Computed values

Crystal & System & Theory & Remark & ΔE$_{BM}$ (pristine host, rigid-band model, equal electron density) [eV] & Optical effective mass for the same electron doping modeled by a rigid Fermi-level shift in the undoped host [m0] & Unscreened intraband plasma energy ħω_p of the dopant-free host with the Fermi level rigidly shifted to the same electron density [eV] \\
\hline
InGaZnO$_{4}$ (space group R3m) with 4% Zr substitution on the Zn sublattice (4.9×10²⁰ cm⁻³) & crystal with Ga and Zn in separate layers, periodic array of neutral dopants, at the undoped r2SCAN lattice, no spin-orbit coupling & TASK on r2SCAN geometries & the same calculation in HSE06 missed its lab check & 1.058 & 0.424 & 1.79 \\
Zn$_{2}$SnO$_{4}$ (P$_{4122}$) doped with In on 3.12% of the Zn sites (7.7×10²⁰ cm⁻³) & periodic array of neutral dopants, site beside 6 O, at the undoped r2SCAN lattice, site symmetry 2, no spin-orbit coupling & TASK on r2SCAN geometries & the same calculation in HSE06 missed its lab check; another form is close in energy, and other methods may prefer it & 0.881 & 0.416 & 1.60 \\